Computed values

According to r²SCAN, C diffusion along the (11-24)[1-100] symmetric tilt grain boundary in hcp Ru (remark: this method missed its lab check) has a barrier to interstitial diffusion of C along [11̄00] of 1.67 eV and a barrier to interstitial diffusion of C along [224̄3̄] of 1.35 eV.